Simulation summary

formula & system & functional & remark & result \\
\hline
baddeleyite (ZrO2) & Tc-for-Zr substitution, M_tot = 2 μ_B at q = -3, M_tot = 1 μ_B at q = -4, metastable state at q = -3 & HISS & one charge is never the lowest (negative U); the host also self-traps holes; such values missed their lab check & classical (Franck-Condon) emission energy for radiative hole capture at charge -4 4.12 eV \\
low quartz (SiO2) & Ge-for-Si substitution next to a Zr-for-Si substitution, charge -1, spin 1/2, about C1 symmetry, nucleus: Ge with 4 O at 1.80 to 1.95 Å, part of the defect and with the most spin & PBEsol on HSE06 geometries & a lower, rearranged state exists & ⁷³Ge quadrupolar coupling constant 32.3 MHz; atomic spin population (Voronoi partitioning) 0.494 electrons \\
Si dangling bond with three N back-bonds where Sb replaces the Si, near the Si3N4/Al0.25Ga0.75N interface on the polar faces & 5.1 Å inside the a-Si3N4 layer, measured from interface 2 with the N-face (000-1) of Al0.25Ga0.75N & HSE06 hybrid DFT & one site in one model; its depth differs with its charge; this method missed its lab check & (0/-1) charge transition level above the VBM of Al0.25Ga0.75N 2.86 eV \\
In_Si near the a-SiO2/a-InGaZnO4 interface & 0.2 Å deep in the a-SiO2 layer measured from interface 1, bonded to 4 O & HSE06 hybrid DFT & one site in one model; involves a charge at which the stack's own anions bond to each other; a charge may be bound only by the small cell; this method missed its lab check & effective U for charge state 0 0.86 eV \\
normal As-As bond close to the interface between Al2O3 and the As-terminated GaAs(001) surface & 1.0 Å into the GaAs from interface 1, the upper As-terminated (001) face of GaAs against Al2O3, total charge 0, reaction: As-As + NH3 → As-NH2 + H-As & RPBE & one path at one site in one model; not checked against measurements & initial-state energy, EIS, with the lone neutral site and NH3 in the gas phase as the energy zero 0.26 eV; apparent reaction barrier measured from the isolated neutral site and gaseous NH3 1.99 eV \\
the gas-phase abstraction GeH4 + O → GeH3 + OH & - & r²SCAN-D4//ωB97X-D3(BJ) & - & ΔH_rxn at 298 K -88.3 kJ/mol \\
a-Si2N2O with 1.7 NH2/nm², 3.4 OH/nm² and 3.4 NH/nm² & Hf atom (bonded to 4 Br, and to 2 N of the surface) of intact adsorbed HfBr4, at a coverage of 0.85/nm² & PBEsol ΔSCF on r²SCAN+rVV10 geometries & its lab check passed, but had no case like this; one small patch, and a learned potential made the glass; the surface is metastable, as it has a lower form; its calibration, in a metal, may not carry over; less sure for a transition metal in a compound & EB(Hf 4f7/2) (adsorbate-free surface E_vac = 0, calibrated to one experimental line) 21.68 eV \\
amorphous In2O3 & In atom (with a share of the trapped electrons; neighbours O at 2.07, 2.07, 2.23 and 2.47 Å; nearest metal In at 2.84 Å; 1.63 Å from the defect) at an O vacancy with one H 2.1 Å away (charge -1; as H on metal; the missing O was bonded to 3 In; the metals nearest to the vacant site are In at 1.6 Å, In at 1.8 Å, In at 2.1 Å, In at 3.6 Å and In at 3.8 Å) & HSE06 ΔSCF on r²SCAN geometries & not checked against measurements; a learned potential made the glass; it may ionize in a larger cell; metals trap two of the electrons, and in HSE06 such forms are almost never as stable as charge +1; without the cell's charged background, about 0.2 eV higher per unit of positive charge & In 3d BE shift vs. mean In BE of the defect-free film -0.49 eV \\
A-type La2O3 & Cu-for-La substitution, charge -1, spin 1/2, about Cs symmetry, nucleus: Cu with 4 O at 1.93 to 2.12 Å and 2 La at 3.20 Å, part of the defect and with the most spin & HSE06 hybrid DFT & transition-metal guests' couplings missed their lab check; much of the isotropic part may be the PAW potential's error; the orbital term is left out, and may be large & smallest-magnitude principal value of the ⁶³Cu hyperfine tensor 3.36 MHz; ⁶³Cu principal hyperfine coupling constant (intermediate in magnitude) -66.8 MHz; largest-magnitude principal value of the ⁶³Cu hyperfine tensor -823 MHz; core spin-polarization contribution to A_iso(⁶³Cu) -210 MHz \\
GaP & Cd-for-Ga substitution next to a Zn-for-Ga substitution, charge -1, spin 1/2, about Cs symmetry, nucleus: P with 3 Ga at 2.34 to 2.36 Å and 1 Zn at 2.39 Å, 3.69 Å from the atom with the most spin & PBEsol on HSE06 geometries & the isotropic part lacks core polarization; in a test radical the isotropic part was over 25% off the all-electron value & A_iso(³¹P) 67.5 MHz; ³¹P anisotropic hyperfine coupling constant b (A∥ = a + 2b) 36.0 MHz \\
Co diffusion along the coincidence interface of Cu(111) with O-terminated α-quartz SiO2(0001) & matched at 4:1 surface cells, rotated by 0°, SiO2 strained by 2.8% and 2.8% & RPBE & the same calculation in r2SCAN missed its lab check; an idealized interface & Em(Co_Cu–V_Cu) along [-101] 1.01 eV; Em(Co_Cu–V_Cu) along [1-21] 1.01 eV; migration energy of the Co interstitial or interstitialcy along [1-21] 0.61 eV \\
tellurobismuthite (Bi2Te3) & Ir-for-Bi substitution, growth conditions chosen to minimise the dopant's formation energy, chemical potentials of -0.38 eV (Ir) and -0.19 eV (Bi) referenced to the elements & r²SCAN+rVV10 with HSE06 band edges & not checked against measurements & E_f(q = 0, EF = E_VBM) 1.12 eV; E_f(q = -2, EF = E_VBM) 3.57 eV; defect formation energy E^f for a mid-gap Fermi level 1.12 eV \\